First-principles data

crystal, system, theory, remark, result
Si2N2O in non-crystalline form, "reaction Si-N + CH3OH → Si-OCH3 + H-N of one molecule with one Si-N bond, for one 1.74 Å Si–N linkage singled out for a low-lying reaction product, its attacked Si joined to 1 O and 3 N and its outgoing N bridging 3 Si at 115° and 121° to the linkage", transition-state theory on r²SCAN+rVV10, "not checked against measurements; a learned potential made the glass; other bonds change too; may be several orders of magnitude too high; includes the molecule's move from another atom, where it may react more easily; the attacked bond doesn't fully break; no tunnelling or back reaction", "log10 rate coefficient (s⁻¹, molecule already at the bond, 25 °C) -13.3"
inward diffusion of Cl at the Si-terminated hexagonal MoSi2(10-11) surface, "1.4 Cl atoms/nm², from its most stable site on the surface to that up to 2.15 Å deep", rev-vdW-DF2 + harmonic transition-state theory, not checked against measurements; a lower route may have been missed; the saddle leads to a state with a displaced host atom, log10 k (k in s⁻¹) at 200 °C -68.9; log10 k (k in s⁻¹) at 300 °C -54.8; log10 k (k in s⁻¹) at 400 °C -44.9
hydrogenated amorphous silicon (a-Si:H) containing 10% hydrogen (H12Si108 supercell), "reaction Si-H + H2S → Si-SH + H2 of one molecule with one Si-H bond, chosen typical bond 1.49 Å, attacked Si 1×H + 3×Si, leaving H 1×Si", transition-state theory on r²SCAN+rVV10, "not checked against measurements; a learned potential made the glass; other bonds change too; may be several orders of magnitude too high; includes the molecule's move from another atom, where it may react more easily; no tunnelling or back reaction", "log10 rate coefficient (s⁻¹, molecule already at the bond, 25 °C) 4.9"
inward O diffusion at Ru(10-11), "weakest-bound O_ads of 7 per cell (10.6 atoms nm⁻²), starting in the first 2.15 Å below the surface and ending 2.15–4.3 Å below it, both at minimum-energy sites, coadsorbates staying on the surface", RPBE + harmonic transition-state theory on rescaled rev-vdW-DF2 geometries and vibrations, not checked against measurements; a host atom moved far off its site, log10 k (k in s⁻¹) at 200 °C -8.1; log10 k (k in s⁻¹) at 300 °C -4.4; log10 k (k in s⁻¹) at 400 °C -1.9